Calculated properties

HSE06//r²SCAN+rVV10 run on AlN(0001), with NH2 on three in four of the top Al atoms and NH3 on the rest, after adsorbing 4.0 HF per nm², removal of one surface atom as NH3(g), 1.00 nm² cell (remark: not checked against measurements; an upper bound; the polar slab has an unscreened field) finished: removal energy (at the easiest site found, with any ligands taken from the surface) = 0.25 eV
rev-vdW-DF2//r²SCAN+rVV10 run on initially bare rutile TiO2(110), after adsorbing 7.8 HCl per nm², removal of one surface atom as TiCl4(g), 1.15 nm² cell (remark: not checked against measurements; a rebuilt layer, which a real surface needn't reach; an upper bound; sensitive to the slab's thickness) finished: removal energy (at the easiest site found, with any ligands taken from the surface) = 1.13 eV
RPBE//r²SCAN+rVV10 run on HF-adsorbed GaN(10-10) (surface density 6.1 HF nm⁻², no preadsorbed species), removal of one surface atom as NH3(g), 0.99 nm² cell (remark: not checked against measurements; an upper bound) finished: removal energy (at the easiest site found, with any ligands taken from the surface) = 4.68 eV
r²SCAN+rVV10 run on initially bare InP(110), after adsorbing 4.1 HBr per nm², removal of one surface atom as PBr3(g), 1.47 nm² cell (remark: not checked against measurements; an upper bound) finished: removal energy (at the easiest site found, with any ligands taken from the surface) = 6.27 eV
RPBE//r²SCAN+rVV10 run on silicon (100) surface, initially bare with p(2×2) buckled dimers, with 6.8 × 10¹⁴ F atoms/cm² adsorbed, removal of one surface atom as SiF4(g), 1.18 nm² cell (remark: not checked against measurements; an upper bound) finished: removal energy (at the easiest site found, with any ligands taken from the surface) = 3.32 eV
RPBE//r²SCAN+rVV10 run on Si0.5Ge0.5(100)-(2×1), with one Cl on each dimer atom, after replacing 1.6 Cl per nm² by F, removal of one surface atom as SiF(g), 1.23 nm² cell (remark: not checked against measurements; an upper bound; one random arrangement of the alloy) finished: removal energy (at the easiest site found, with any ligands taken from the surface) = 4.43 eV
RPBE//r²SCAN+rVV10 run on 1L-MoS2 after adsorption of 8.6 Cl/nm², removal of one surface atom as SCl2(g), 1.40 nm² cell (remark: not checked against measurements; a rebuilt layer, which a real surface needn't reach; an upper bound; its electronic state is in doubt) finished: removal energy (at the easiest site found, with any ligands taken from the surface) = 1.03 eV
RPBE//r²SCAN+rVV10 run on initially clean Cu(110) after adsorption of 8.4 F atoms per nm², removal of one surface atom as CuF(g), 0.72 nm² cell (remark: not checked against measurements; an upper bound) finished: removal energy (at the easiest site found, with any ligands taken from the surface) = 2.41 eV
RPBE//r²SCAN+rVV10 run on α-quartz SiO2(0001) with 9.7 geminal silanols per nm², after adsorbing 4.2 HF per nm², removal of one surface atom as SiF4(g), 1.44 nm² cell (remark: not checked against measurements; a rebuilt layer, which a real surface needn't reach; an upper bound) finished: removal energy (at the easiest site found, with any ligands taken from the surface) = 2.48 eV
RPBE//r²SCAN+rVV10 run on (010)-oriented α-MoO3 with 3.1 HF/nm² adsorbed on a previously adsorbate-free surface, removal of one surface atom as H2O(g), 1.29 nm² cell (remark: not checked against measurements; an upper bound; the slab may be too thin) finished: removal energy (at the easiest site found, with any ligands taken from the surface) = 0.69 eV
HSE06//r²SCAN+rVV10 run on hydroxylated MgO(111), with 13.1 bridging OH per nm², after replacing 3.3 OH per nm² by Cl, removal of one surface atom as MgCl2(g), 0.92 nm² cell (remark: not checked against measurements; an upper bound) finished: removal energy (at the easiest site found, with any ligands taken from the surface) = 4.98 eV
HSE06//r²SCAN+rVV10 run on OH-passivated 4H-SiC(0001) (one ligand per surface Si) with 6.1 Si–OH sites per nm² converted to Si–Cl, removal of one surface atom as SiCl4(g), 0.98 nm² cell (remark: not checked against measurements; an upper bound; on the hexagonally stacked one of this polytype's two terraces; the starting surface has a lower form) finished: removal energy (at the easiest site found, with any ligands taken from the surface) = 7.05 eV
rev-vdW-DF2//r²SCAN+rVV10 run on F-adsorbed NiAl(110) (θ = 26.0 F/nm², initially adsorbate-free surface), removal of one surface atom as NiF2(g), 0.92 nm² cell (remark: not checked against measurements; a rebuilt layer, which a real surface needn't reach; an upper bound) finished: removal energy (at the easiest site found, with any ligands taken from the surface) = 6.83 eV
rev-vdW-DF2//r²SCAN+rVV10 run on initially clean Ru(0001) after adsorption of 11.9 O atoms per nm², removal of one surface atom as RuO3(g), 0.76 nm² cell (remark: not checked against measurements; an upper bound) finished: removal energy (at the easiest site found, with any ligands taken from the surface) = 6.91 eV
rev-vdW-DF2//r²SCAN+rVV10 run on (0001) face of β-Si3N4, starting from 6.0 F nm⁻² and 6.0 NH nm⁻², following replacement of 2.0 N nm⁻² at a ratio of 3 F per N, removal of one surface atom as SiF4(g), 1.50 nm² cell (remark: not checked against measurements; a rebuilt layer, which a real surface needn't reach; an upper bound) finished: removal energy (at the easiest site found, with any ligands taken from the surface) = 3.47 eV
r²SCAN+rVV10 run on hydroxyl-terminated monoclinic ZrO2(-111) with 4.5 bridging OH/nm², loaded with 6.0 HCl/nm², removal of one surface atom as H2O(g), 1.33 nm² cell (remark: not checked against measurements; a rebuilt layer, which a real surface needn't reach; an upper bound) finished: removal energy (at the easiest site found, with any ligands taken from the surface) = 1.27 eV
RPBE//r²SCAN+rVV10 run on initially bare Pt(111), after adsorbing 3.7 I per nm², removal of one surface atom as Pt(g), 0.80 nm² cell (remark: not checked against measurements; an upper bound) finished: removal energy (at the easiest site found, with any ligands taken from the surface) = 5.29 eV
RPBE//r²SCAN+rVV10 run on hydroxyl-terminated monoclinic HfO2(001) with 7.6 bridging OH/nm², loaded with 3.8 HF/nm², removal of one surface atom as HfF4(g), 1.05 nm² cell (remark: not checked against measurements; an upper bound) finished: removal energy (at the easiest site found, with any ligands taken from the surface) = 3.05 eV
rev-vdW-DF2//r²SCAN+rVV10 run on initially clean Al(111) after adsorption of 3.6 O atoms per nm², removal of one surface atom as AlO(g), 0.83 nm² cell (remark: not checked against measurements; an upper bound) finished: removal energy (at the easiest site found, with any ligands taken from the surface) = 5.86 eV
RPBE//r²SCAN+rVV10 run on initially bare Mo(110), after adsorbing 14.3 Br per nm², removal of one surface atom as MoBr5(g), 0.84 nm² cell (remark: not checked against measurements; a rebuilt layer, which a real surface needn't reach; an upper bound) finished: removal energy (at the easiest site found, with any ligands taken from the surface) = -2.93 eV
RPBE//r²SCAN+rVV10 run on HCl/a-InGaZnO4 (coverage 7.7 nm⁻², clean starting surface), removal of one surface atom as ZnCl2(g), 1.16 nm² cell (remark: not checked against measurements; a rebuilt layer, which a real surface needn't reach; an upper bound; one patch of a glass that a learned potential made) finished: removal energy (at the easiest site found, with any ligands taken from the surface) = 0.83 eV
rev-vdW-DF2//r²SCAN+rVV10 run on initially clean Ag(111) after adsorption of 4.6 Cl atoms per nm², removal of one surface atom as Ag(g), 0.86 nm² cell (remark: not checked against measurements; an upper bound) finished: removal energy (at the easiest site found, with any ligands taken from the surface) = 3.07 eV
rev-vdW-DF2//r²SCAN+rVV10 run on hydroxylated wurtzite ZnO(0001) with 5.6 bridging OH per nm², after replacing 1.8 OH per nm² by Br, removal of one surface atom as ZnBr2(g), 1.08 nm² cell (remark: not checked against measurements; a rebuilt layer, which a real surface needn't reach; an upper bound; the polar slab has an unscreened field) finished: removal energy (at the easiest site found, with any ligands taken from the surface) = 4.37 eV
r²SCAN+rVV10 run on initially bare rutile SnO2(110), after adsorbing 4.7 HCl per nm², removal of one surface atom as H2O(g), 1.29 nm² cell (remark: not checked against measurements; an upper bound; sensitive to the slab's thickness) finished: removal energy (at the easiest site found, with any ligands taken from the surface) = 1.94 eV